Calculated properties

Calculations on S on As's site next to Zn on Ga's site in CuAu-I ordered InGaAs2 in P-4m2 (In and Ga in alternate (001) planes (the real alloy is mostly random), charge 0) with r2SCAN meta-GGA (remark: such values missed their lab check, which had only other elements; one k-point can split like atoms by about 0.3 eV) yield an initial-state ΔBE(Ga 2p) vs. defect-free crystal (single atom at r = 3.2 Å from defect center) of 0.37 eV, an initial-state In 3d core-level shift (CLS) in binding energy vs. pristine bulk, mean over 2 atoms 3.3 Å from the defect centre of 0.41 eV, an initial-state ΔBE(Ga 2p) vs. defect-free crystal (single atom at r = 4.3 Å from defect center) of -0.10 eV, an initial-state In 3d core-level shift (CLS) in binding energy vs. pristine bulk, mean over 2 atoms 5.2 Å from the defect centre of -0.07 eV and an initial-state ΔBE(Ga 2p) vs. defect-free crystal (single atom at r = 5.2 Å from defect center) of -0.10 eV.